Calculated properties

compound	space group	case	functional	linear expansion coefficient α at 300 K from uMLIP molecular dynamics [×10⁻⁶ K⁻¹]
Sc4C3	I-43d, no. 220	temperature: 1600	PET-MAD, by classical dynamics at 300 K	11.4
RbAg3Al2	Cmcm, no. 63	temperature: 1200	PET-MAD, by classical dynamics at 300 K	24.2
ZrAl4C4	P-3m1, no. 164	temperature: 1600	PET-MAD, by classical dynamics at 300 K	8.9
Sc2ZrN3	Immm, no. 71	temperature: 1600	PET-MAD, by classical dynamics at 300 K	9.0